Calculated properties

compound & symmetry & method & remark & bulk/shear modulus ratio & longitudinal wave speed c_L [km/s] & shear wave velocity [km/s] & average acoustic velocity [km/s] & T_D [K] & minimum phonon thermal conductivity [W m⁻¹ K⁻¹] \\
\hline
tetragonal Ba2Au3GaSb4 & P-4m2, #115 & r²SCAN+rVV10 & metallic, and in good metals electrons carry most of the heat & 3.23 & 3.25 & 1.52 & 1.71 & 170 & 0.39 \\